Simulation summary

| compound | symmetry | theory | result |
|---|---|---|---|
| InAuHo | #189 | r²SCAN | interband ε2 (3 eV) 17; interband ε2 (5 eV) 5.6 |
| C24H16CoN10Se2 | #2 | r2SCAN+rVV10 shifted to the HSE06 gap | refractive index at long wavelengths 1.90; electronic permittivity 3.61; refractive index at 589 nm 1.97; birefringence at long wavelengths 0.316; birefringence at 589 nm 0.352; Abbe number 14 |
| YbPdZn | Pnma | r²SCAN | shear modulus 24.9 GPa; Young's modulus 67.8 GPa; Poisson ratio 0.36; density 9.92 g/cm³; hydrostatic bulk modulus 82.9 GPa; universal anisotropy index 1.4 |
| C24H16Cd2N18 | #2 | r2SCAN+rVV10 | elastic constant (C24) -1.6 GPa; elastic constant (C25) -0.9 GPa; elastic constant (C26) 3.7 GPa; elastic constant (C34) -3.4 GPa; elastic constant (C35) -2.8 GPa; elastic constant (C36) -0.1 GPa |
| Na4Y3InSe8 | R-3m | r2SCAN+rVV10 | nearest neighbours (In–Se) 2.80 Å; nearest neighbours (Y–Se) 2.85 Å; nearest neighbours (Na–Se) 2.98 Å |
| LiEuCo4P4 | P4/mmm | r²SCAN | permittivity at 633 nm (ε1) -0.97; permittivity at 633 nm (ε2) 15 |
| ZnMgBa2Sb4 | #119 | r2SCAN+rVV10 | states at the Fermi level per eV per atom of its element (Ba 5d) 0.13; states at the Fermi level per eV per atom of its element (Zn 3d) 0.00; states at the Fermi level per eV per atom of its element (Sb 5s) 0.010; states at the Fermi level per eV per atom of its element (Sb 5p) 0.16 |
| Ag6Mg5Y | #10 | r²SCAN | states at the Fermi level per eV per atom of its element (Y 4d) 1.21; states at the Fermi level per eV per atom of its element (Ag 4d) 0.036 |